DFT results

Crystal, Symmetry, Case, Theory, Remark, Surface energy relative to the bulk and H2 molecules [J/m²]
R8 Ge, R-3, "(10-10) surface, 9.3 Å film, hydrogen-capped", RPBE, doubtful: it includes the strain energy of another functional's geometry, 0.249
ordered Si0.5Ge0.5(11-20) surface, "P3m1, no. 156", 6.0 Å film with H-terminated surfaces, SevenNet-0 (machine-learned potential), -, 0.118
c-Si(111) surface, -, 18.8 Å film with H-terminated surfaces, SCAN, -, 0.114
3C-SiC, F-43m, "(110) surface, 12.3 Å film, hydrogen-capped", DFT-PBE, doubtful: it includes the strain energy of another functional's geometry, -0.073